Calculated properties

alpha-cristobalite SiO₂ (101) surface carrying 4.9 × 10¹⁴ single silanols/cm², band of the bend of OH bonded to Si (mixed with the Si-O stretch of OH bonded to Si; motion of the slab's own bonds; the higher in wavenumber of 2 such; one mode per cell) at the reacting site before the step O-HfCl3* + Me2NNH2 → O-HfCl2(NHNMe2)* + HCl (earlier: HfCl4 binds at O-H and loses Cl as HCl), 1.6 nm² cell by r2SCAN+rVV10 => band composition (share of the assigned motion) 52 %